the Hf(CH3)2F2···Al(CH3)2F product complex formed by gas-phase ligand exchange between Hf(CH3)F3 and Al(CH3)3 (total electron spin 0) was studied in PBE0-D3(BJ)//ωB97X-D3(BJ) (remark: not checked against measurements), where its enthalpy at 298 K with respect to the infinitely separated reactants equals -116.3 kJ mol⁻¹. HfO2:Mg,Mo (3.12 and 3.12 cat%, respectively) in the monoclinic P21/c phase (relaxed lattice parameters and positions (zero stress), one Hf30MgMoO64 SQS, no configurational averaging) was studied in r2SCAN (remark: not checked against measurements), where its ε_∞ (mean) equals 4.65. The vacancy–nitrogen complex (v_{Ga}–N_{P}) in 3C-gallium(III) phosphide (global-minimum configuration found for each charge state) was studied in DD-r²SCAN (remark: not checked against measurements), where its ε(-2/-3) − E_v equals 1.12 eV, its ∂(ε(-2/-3) − E_VBM)/∂P equals -6 meV/GPa and its pressure coefficient of the (-2/-3) transition level relative to the conduction band, as depth below the CBM equals -12 meV/GPa. Within PBEsol, randomly placed Ru atoms on Ti sites in orthorhombic TiSi2 (titanium disilicide) in Fddd (concentration 36% on the titanium sublattice, 11.9 per 100 sites overall) is found to have a r.m.s. atomic displacement √⟨u²⟩ relative to the lattice sites of 0.06 angstrom and a largest principal lattice strain in any cell vs. the perfect crystal at the same volume (±2 points) of 2.2 %. Zn on Ga's site next to a vacancy of As in zinc-blende GaAs in F-43m (charge +1, spin 1/2, about Cs symmetry, nucleus: Ga with 3 As at 2.40 to 2.41 Å, 4.24 Å from the atom with the most spin, mean of 2 alike) was studied in HSE06 (remark: this charge is never the stable one; the isotropic part lacks core polarization), where its isotropic hf interaction constant a of ⁶⁹Ga equals 20.6 MHz and its Ga-69 dipolar hyperfine constant A_dip (A∥ = A_iso + 2A_dip) equals 14.1 MHz. an extra Ti atom in fluorosilicate glass (SiOF) with 7% F (charge +2, mean over cells' lowest sites) was studied in r2SCAN (remark: the glass is a bond-switching model), where its q_Bader(Ti) equals 1.64 e and its net spin moment equals 2 μB. A C atom (bonded to 3 H and C; one of 3 alike) of intact adsorbed AlEt3 on TiN(111) slab capped by a complete layer of NH in place of the next N plane (coverage = 1.08/nm2) was studied in r²SCAN on r²SCAN+rVV10 geometries (remark: an idealized termination), where its atoms-in-molecules (AIM) charge on C in the ground state equals 0.01 e. Within r2SCAN, W substituting for Ni at the Σ9 (221)[1-10] symmetric tilt grain boundary in CsCl-type NiAl (substituting on the most open Ni site, one solute atom per 0.74 nm²) (remark: not checked against measurements) is found to have an E_seg vs. substitutional solute in bulk NiAl (E_seg < 0: segregation favored) of -0.17 eV. Within DD-PBE0 on HSE06 geometries, a substitutional tin impurity at the lanthanum site in hexagonal lanthanum(III) oxide in P-3m1 (charge -2, spin 1/2, about C1 symmetry, nucleus: Sn with 3 O at 2.27 to 2.31 Å, part of the defect and with the most spin) (remark: this charge is never the stable one) is found to have a N↑ − N↓ in the atom's Voronoi cell of 0.406 electrons. Within r²SCAN ΔSCF on r²SCAN+rVV10 geometries, a C atom (in C6H18N3Sn; bonded to 3 H and N; one of 6 alike) of the adsorbed product of the step O-H* + Sn(NMe2)4 → O-Sn(NMe2)3* + HNMe2 on hydroxylated monoclinic HfO2(-111), with 2.3 terminal OH and 2.3 bridging OH per nm² (coverage 0.76 per nm²) (remark: its lab check passed, but had no case like this; the product may have lower forms) is found to have a C 1s core ionization energy (relative to the vacuum level of the surface with no adsorbate, calibrated using one experimental peak) of 290.39 eV. Within rev-vdW-DF2, the dissociation of adsorbed AlF2 into adsorbed AlF and F on the Al/Ru-terminated RuAl(110) surface (remark: this method missed its lab check) is found to have an activation energy (E_a) relative to the adsorbed reactant state of 0.45 eV. Within r2SCAN, a Zn atom (bonded to 4 O; 3.75 Å from the defect) at an O vacancy with one H 2.1 Å away (charge -1; as H on metal; the missing O was bonded to 2 In and 2 Zn; the metals nearest to the vacant site are In at 1.4 Å, Zn at 2.2 Å, Zn at 2.6 Å, Zn at 2.7 Å and In at 2.7 Å) in non-crystalline In–Ga–Zn oxide with [In]:[Ga]:[Zn] = 5:1:6 (remark: not checked against measurements; a learned potential made the glass; the structure isn't a minimum in HSE06; it may ionize in a larger cell; metals trap two of the electrons, and in HSE06 such forms are almost never as stable as charge +1; without the cell's charged background, about 0.2 eV higher per unit of positive charge; with the core hole its sign may differ) is found to have an initial-state Zn 1s core-level shift (CLS) from the mean Zn binding energy in the defect-free film of 0.29 eV and a Zn 1s BE shift (initial state only, same atom, defective minus pristine) of 0.09 eV.